DFT results

rev-vdW-DF2 run on ordered Ga₀.₅Al₀.₅B₂As₃ (Cm, monoclinic) (remark: doubtful: it includes the strain energy of another functional's geometry) finished: mixing enthalpy with respect to Cm GaAl₅As₆ and Cm GaB₅As₆ = 60.67 meV per atom